We ran TM on Sc5Ga2Te in Fmmm and found that its density of states within about 0.4 eV of the Fermi level is 1.185 states/eV per atom. When a neutral Re-on-Nb antisite (site 2 of 2) in Nb2WReSe8 in Pmm2 (24-atom cell, from the pure elements) is calculated with DFT-LDA (remark: doubtful: it includes the strain energy of another functional's geometry), the formation energy is 1.0 eV. We ran WC on monoclinic ordered SrAl0.25In0.75 in Pm and found that its density of states within about 0.4 eV of the Fermi level is 0.400 states/eV per atom. We ran rVV10 on a Sr substitutional on Ca in cubic CaCu4In in F-43m (1 in 4) (remark: doubtful: it includes the strain energy of another functional's geometry) and found that its substitution energy is 0.5 eV. We ran SevenNet-l3i5 (machine-learned potential) on Y2NiSi2 in C2/m and found that its volume is 19 Å³/atom. When Ba substituting for La in monoclinic LaTaO4 in P21/c (1 in 4) is calculated with HSE, the calculated widest gap near the Fermi level is 2.584 eV, the calculated gap between filled and empty levels is 2.220 eV, the net spin moment of the cell is 1 μB and the largest spin moment on one atom is 0.563 μB. When the (110) surface of Sc5MnCu4 in P4/mmm (6.7 Å film) is calculated with r²SCAN (remark: doubtful), the spin polarisation near the Fermi level is -1.84 %. We ran rVV10 on a sheet of monoclinic BrClTh in P21/m (2 layers) and found that its work function is 4.8 eV. We ran GGA-PBEsol on tetragonal Co5Mn4Ni in P4/mmm and found that its volume is 11 Å³/atom. We ran GGA-PBEsol on a Pt substitutional on Ag (5-fold site) in trigonal Ag2HO4P in P3112 (1 in 6) (remark: doubtful: the moment doesn't fit the electron count, so bands are partly filled on this k-mesh) and found that its net spin moment of the cell is 0.800 μB and its largest spin moment on one atom is 0.170 μB. When a W substitutional on Nb (site 2 of 2) in hexagonal N6Nb3Ta2V in P-6m2 (1 in 12) is calculated with r2SCAN+SOC, the density of states within about 0.4 eV of the Fermi level is 0.225 states/eV per atom. When Fe substituting for Rh in K4RhO5 in I4 (1 in 4) is calculated with GGA-PBEsol (remark: doubtful: two programs disagree under PBEsol), the net spin moment of the cell is 13 μB.